Simulation summary

Calculations on the H–S complex (H_i–S_C) in diamond (carbon) (charge 0, spin 1/2, about Cs symmetry, nucleus: C with 4 C at 1.54 to 1.57 Å, 2.8 Å from the atom with the most spin) with PBEsol on HSE06 geometries yield an isotropic ¹³C hyperfine coupling constant of 21.2 MHz, a dipolar ¹³C hyperfine coupling constant T (A∥ = a_iso + 2T) of 0.48 MHz and a N↑ − N↓ in the atom's Voronoi cell of 0.011 electrons. With r2SCAN on HSE06 geometries, we obtain for the O–Ti complex (O_i–Ti_Si) in 4H-silicon carbide (4H polytype, charge -1, spin 1/2, on the quasi-cubic site of Si, about Cs symmetry, nucleus: C with 4 Si at 1.86 to 1.92 Å, 4.7 Å from the atom with the most spin) (remark: this charge is never the stable one; sensitive to the k-mesh; in a test radical the isotropic part was over 25% off the all-electron value) an isotropic ¹³C hyperfine coupling constant of 25.6 MHz and a dipolar ¹³C hyperfine coupling constant T (A∥ = a_iso + 2T) of 0.98 MHz.